According to TASK, NiSnBiSb (Pm, #6) ((1,1) superlattice) has a calculated bandgap energy of 0.0 eV.
At the HSE06 hybrid DFT level, SnBiSe3 (P21/m, #11) shows a calculated bandgap energy of 0.0 eV.